We ran r²SCAN on a niobium-for-titanium substitution (site 5 of 5) in Ti5Ga11 [P4mm] (doped with 10% niobium) and found that its density of states within about 0.4 eV of the Fermi energy is 0.350 states/eV per atom. When C15 TmIr2 is calculated with GGA-PBEsol, the density of states within about 0.4 eV of the Fermi energy is 2.926 states/eV per atom, the spin polarization near EF is -74.42 % and the largest local magnetic moment (spin contribution) is 1.455 μB. We ran HSE06 on a cadmium-for-tin substitution in Ba5Al5Sn [P-6m2] (substituted fraction x = 1/4) and found that its density of states within about 0.4 eV of the Fermi energy is 0.386 states/eV per atom. When ZrBi [P2_13] is calculated with LDA, the density of states within about 0.4 eV of the Fermi energy is 0.534 states/eV per atom. When Cs substituting for Ba in BaPtBi [P-6m2] (1 in 8) is calculated with HSE06, the density of states within about 0.4 eV of the Fermi energy is 0.489 states/eV per atom. When a neutral Ir-on-Co antisite in NbIrCo4 [F-43m] (24-atom cell) is calculated with r²SCAN, the density of states within about 0.4 eV of the Fermi energy is 0.949 states/eV per atom, the spin polarization near EF is -58.14 %, the net magnetic moment of the simulation cell (spin only) is 27.49 μB and the largest local magnetic moment (spin contribution) is 1.928 μB. We ran SOGGA on the neutral hydrogen interstitial in BaSr3Zn2 [C2/m] (36-atom supercell) and found that its density of states within about 0.4 eV of the Fermi energy is 1.170 states/eV per atom. We ran optB86b-vdW on Ti6C2N [P4_2/mnm] and found that its density of states within about 0.4 eV of the Fermi energy is 0.646 states/eV per atom.